DFT results

wurtzite silicon carbide, started as wurtzite by PBE+D3(BJ) (remark: doubtful: it includes the strain energy of another functional's geometry) → energy relative to the zinc blende structure 3.43 meV/atom